Simulation summary

rutile TiO2 supercell (16 formula units) with 3 Sb and 1 Li substituting for Ti atoms, lowest arrangement found, stress-free, space group C2, the ideal rutile cell's axes a ≤ b; PBEsol (remark: the same calculation in PBEsol on the r2SCAN+rVV10 structure missed its lab check; the rutile cell can't hold a distortion that may lower it; its symmetry isn't settled); high-frequency dielectric constant along a: 6.09; b-axis optical permittivity: 6.15; optical dielectric constant along the c axis: 7.22
perovskite modification of KTaO3, (111) film at +2% biaxial strain, space group Cm, pseudocubic axes a ≤ b ≤ c; LDA (remark: the same calculation in PBEsol on the r2SCAN+rVV10 structure missed its lab check); high-frequency dielectric constant along a: 5.54; b-axis optical permittivity: 5.54; optical dielectric constant along the c axis: 5.56
B-doped anatase TiO2 (3 B substituting for Ti and 1 interstitial B per 12 formula units), lowest arrangement found, stress-free, space group P1, the ideal anatase cell's axes a ≤ b; PBEsol (remark: the same calculation in PBEsol on the r2SCAN+rVV10 structure missed its lab check); high-frequency dielectric constant along a: 5.34; b-axis optical permittivity: 5.18; optical dielectric constant along the c axis: 4.91
perovskite BaTiO3 with 2 K for Ba and 1 O vacancy per 8 formula units, lowest arrangement found, stress-free, space group Cm, pseudocubic axes a ≤ b ≤ c; PBEsol on r2SCAN+rVV10 geometries (remark: this method missed its lab check); high-frequency dielectric constant along a: 5.83; b-axis optical permittivity: 5.83; optical dielectric constant along the c axis: 5.32